Simulation summary

Pb2MoWO8 (I-4) | HSE06 (remark: doubtful: it includes the strain energy of another functional's geometry) | enthalpy of mixing ΔH_mix from the I41/a end members PbWO4 and PbMoO4 0.205 meV/atom